[r2SCAN] Cu7In3 in P-1: nearest neighbours (Cu–Cu) = 2.47 Å, nearest neighbours (Cu–In) = 2.58 Å
[r2SCAN] RbNa2GeF8 in P2/m: nearest neighbours (Ge–F) = 1.80 Å, nearest neighbours (F–F) = 1.94 Å, nearest neighbours (Na–F) = 2.26 Å, nearest neighbours (Rb–F) = 2.79 Å
[r2SCAN] orthorhombic Tm3Fe4Ge4 in Immm: nearest neighbours (Fe–Fe) = 2.41 Å, nearest neighbours (Fe–Ge) = 2.47 Å, nearest neighbours (Tm–Ge) = 2.88 Å
[r2SCAN+U] monoclinic Li2CoMn(PO4)2 in P21/m: nearest neighbours (P–O) = 1.52 Å, nearest neighbours (Co–O) = 2.08 Å, nearest neighbours (Li–O) = 2.08 Å, nearest neighbours (Mn–O) = 2.12 Å
[r2SCAN] orthorhombic TiMnFe in Imma: nearest neighbours (Fe–Fe) = 2.38 Å, nearest neighbours (Mn–Fe) = 2.42 Å, nearest neighbours (Ti–Mn) = 2.82 Å
[r2SCAN] tetragonal ZrCrB in P4/nmm: nearest neighbours (Cr–B) = 2.26 Å, nearest neighbours (Zr–B) = 2.54 Å
[r2SCAN] RaTi(AsO4)2 in C2/m: nearest neighbours (As–O) = 1.66 Å, nearest neighbours (Ti–O) = 1.90 Å, nearest neighbours (Ra–O) = 2.86 Å
[r2SCAN] La3Mg2Pd2Si4 in Immm: nearest neighbours (Si–Si) = 2.41 Å, nearest neighbours (Pd–Si) = 2.46 Å, nearest neighbours (Mg–Si) = 2.74 Å, nearest neighbours (La–Pd) = 3.21 Å, nearest neighbours (La–Si) = 3.25 Å
[r2SCAN] orthorhombic Pd8ZnSb2 in Immm: nearest neighbours (Pd–Zn) = 2.64 Å, nearest neighbours (Pd–Sb) = 2.65 Å
[r2SCAN] GdSc(BO3)2 in R-3: nearest neighbours (B–O) = 1.38 Å, nearest neighbours (Sc–O) = 2.12 Å, nearest neighbours (Gd–O) = 2.34 Å
[r2SCAN] tetragonal ordered Hf0.5Ti0.5Cu2Al in P4/mmm: nearest neighbours (Cu–Al) = 2.59 Å, nearest neighbours (Ti–Cu) = 2.59 Å, nearest neighbours (Hf–Cu) = 2.67 Å
[r2SCAN+rVV10] trigonal FrTl3Cl8 in P-3m1: nearest neighbours (Tl–Cl) = 2.43 Å, nearest neighbours (Fr–Cl) = 3.57 Å
[r2SCAN] cubic RuRhGa2 in Fm-3m: nearest neighbours (Rh–Ga) = 2.59 Å, nearest neighbours (Ru–Ga) = 2.59 Å
[r2SCAN] CaRh2Ga in P63/mmc: nearest neighbours (Rh–Ga) = 2.49 Å, nearest neighbours (Ca–Rh) = 3.08 Å, nearest neighbours (Ca–Ga) = 3.19 Å
[r2SCAN] monoclinic Ca3Ag4Sn2 in C2/m: nearest neighbours (Ag–Sn) = 2.76 Å, nearest neighbours (Ag–Ag) = 2.78 Å, nearest neighbours (Ca–Ag) = 3.15 Å
[r2SCAN] trigonal LiAcPd2Ge2 in P-3m1: nearest neighbours (Pd–Ge) = 2.50 Å, nearest neighbours (Li–Pd) = 2.69 Å, nearest neighbours (Ac–Ge) = 3.27 Å
[r2SCAN] Mg4Ag5Bi in P4/mmm: nearest neighbours (Mg–Ag) = 2.84 Å, nearest neighbours (Ag–Bi) = 3.23 Å
[r2SCAN+rVV10] monoclinic KTlAgI3 in P21/m: nearest neighbours (Ag–I) = 2.86 Å, nearest neighbours (Tl–I) = 3.41 Å, nearest neighbours (K–I) = 3.42 Å
[r2SCAN] Ga2O3 in P63/mmc: nearest neighbours (Ga–O) = 1.82 Å
[r2SCAN+U] rhombohedral NaSc2UO6 in R3: nearest neighbours (Sc–O) = 2.06 Å, nearest neighbours (U–O) = 2.15 Å, nearest neighbours (Na–O) = 2.36 Å
[r2SCAN+rVV10] monoclinic Tl3PaNp2S6 in C2/m: nearest neighbours (Pa–S) = 2.76 Å, nearest neighbours (Np–S) = 2.81 Å, nearest neighbours (Tl–S) = 3.22 Å
[r2SCAN] hexagonal Ta2GeB in P63/mmc: nearest neighbours (Ta–B) = 2.26 Å, nearest neighbours (Ta–Ge) = 2.70 Å
[r2SCAN] monoclinic TiPt in P21/m: nearest neighbours (Ti–Pt) = 2.67 Å
[r2SCAN] Zr4PtZn3 in Pmm2: nearest neighbours (Zn–Zn) = 2.60 Å, nearest neighbours (Pt–Zn) = 2.67 Å, nearest neighbours (Zr–Pt) = 2.80 Å, nearest neighbours (Zr–Zn) = 2.80 Å